Computed values

crystal; symmetry; functional; heat of formation [eV per atom]
Pt1 Sc1 Y1; #129; r2SCAN; -0.99